r²SCAN run on Lu₂PdAg in No. 123, +1% uniaxial strain parallel to [110] finished: V/N = 21 Å³ per atom
r²SCAN run on V₅Pd in No. 65, -1.5% uniaxial strain parallel to [001] finished: V/N = 13 Å³ per atom
TM run on ScPt2Ga in P63/mmc finished: V/N = 17 Å³ per atom
HSE run on ScAlGe in No. 63 finished: V/N = 18 Å³ per atom
SevenNet-l3i5 (machine-learned potential) run on CaSc2Pd3 in P4/mmm finished: V/N = 20 Å³ per atom
r²SCAN run on Mo2Si in I4/mcm finished: V/N = 14 Å³ per atom
PET-OMAD-S+D3(BJ) (machine-learned potential) run on MgCdZn4Se4STe in P1 finished: V/N = 23 Å³ per atom
HSE run on AlZn3 in R-3m (remark: doubtful: it relaxed to a cell whose proportions differ from the given one's by over 8%) finished: V/N = 16 Å³ per atom
rVV10 run on CdSn2I6 in C2/m, -0.5% uniaxial strain along [100] finished: V/N = 40 Å³ per atom
GGA-PBEsol run on SrGaAlTe4 in P4/nbm finished: V/N = 32 Å³ per atom
optB86b-vdW run on ScHfGe₄ in No. 6 finished: V/N = 18 Å³ per atom
GGA-PBEsol run on CsKGeCl₆ in No. 216 finished: V/N = 27 Å³ per atom